Calculated properties

gaseous GaMe(NiPr2), name: (diisopropylamido)(methyl)gallium
functional: binary-encounter-Bethe (BEB) theory on G0W0 levels//ωB97X-D3(BJ)
remark: not checked against measurements
electron-impact ionization rate constant (Maxwellian EEDF, T_e = 2 eV): 1.1e-15 m³/s
electron-impact ionization rate constant (Maxwellian EEDF, T_e = 3 eV): 6.9e-15 m³/s
electron-impact ionization rate constant (Maxwellian EEDF, T_e = 5 eV): 4e-14 m³/s
electron-impact ionization rate constant (Maxwellian EEDF, T_e = 10 eV): 1.9e-13 m³/s

clean Si(001)-(2×1) surface with Ge as the topmost atomic layer, neutral S atom on Si's site, cell cross-section 2.36 nm² parallel to the surface
functional: HSE06-D3(BJ)//r2SCAN+rVV10
remark: r2SCAN+rVV10 missed its lab check; its electronic state is in doubt; may include the trapping of the dopant's carrier; the dopant has lost some of that site's bonds
E(layer 6) − E(layer 9): -0.27 eV

wurtzite Al0.67Sc0.33N(0001) film sandwiched between Ti-terminated TiN(111) electrodes under short-circuit conditions, 8 cation planes thick, ordered alloy with zigzag chains of the rarer cation, rock-salt TiN strained to fit the film, abrupt single-domain model, with 1 N removed and 1 O added for each outermost cation at its top interface, polarized toward the top interface, planes counted from the interface that the polarization points away from
functional: r2SCAN+rVV10
remark: not checked against measurements; the electrode is strained by up to 5.6%
N(E_F) in cation plane 7: 0.0042 per eV per cation
N(E_F) in cation plane 8: 0.10 per eV per cation

In-Ga-Zn oxide (amorphous, 1:4:1 metal atomic ratio), O atom (bonded to 1 In, 2 Ga and 1 Zn at 1.94 to 2.12 Å), sample 8, generated by quenching, no defect introduced
functional: r2SCAN
remark: such values missed their lab check; a learned potential made the glass; the sign means little, as η is near 1
NQCC C_Q for ¹⁷O: 3.83 MHz
EFG tensor asymmetry: 0.96